Calculated properties

crystal	symmetry	system	theory	DOS near E_F (about ±0.2 eV) [states/eV per atom]
vanadium cobalt silicide VCo2Si3	R3m	(11-20) facet, d_slab = 3.7 Å	PBEsol	0.850
Ti2TaFe	P4/mmm	(110) surface, 12.6 Å film	HSE06	0.550
NbNi2	P63/mmc	(10-10) surface, 8.2 Å film	HSE06	0.765
V2PdAgS4	P-3m1	(11-20) surface, 6.2 Å film	r2SCAN	0.393